Simulation summary

Q: What does PET-OMat-S (machine-learned potential) give for the (110) surface of PtHgSn (F-43m) (4.5 Å film)?
A: The surface energy is 0.61 J/m2.

Q: What does vdW-DF-cx give for a (100)-oriented tetragonal NbTaMgO6 surface (P-421m) (9.5 Å thick) (remark: doubtful: it includes the strain energy of another functional's geometry)?
A: The surface energy is 1.32 J/m2.

Q: What does PET-OMat-S (machine-learned potential) give for a (11-20)-oriented rhombohedral Al2Ga2SbAs3 surface (R3m) (6.2 Å thick)?
A: The surface energy is 0.59 J/m2.

Q: What does DFT-PBE give for a (110)-oriented tetragonal GaScAlN3 surface (I4mm) (8.6 Å thick) (remark: doubtful: it includes the strain energy of another functional's geometry)?
A: The surface energy is 0.78 J/m2.